Simulation summary

cubic CsRbLaRuO6 [#216] | BLYP | electronic DOS in a window of about ±0.2 eV centered on the Fermi energy 0.568 states/eV per atom